DFT results

Y3Zr in #187 / DFT (r2SCAN) / ω_p: 2.52 eV / RMS Fermi velocity: 3.10 ×10⁵ m/s / ρλ: 25.8 ×10⁻¹⁶ Ω m² / smallest principal plasma frequency: 1.20 eV / ħω_p (max): 2.97 eV / resistivity × MFP along the best axis: 18.7 ×10⁻¹⁶ Ω m²
Ni4RhPt5 in P4/mmm / DFT (r2SCAN) / Ni–Pt nearest-neighbor distance: 2.62 Å / minimum Rh–Rh interatomic distance: 2.71 Å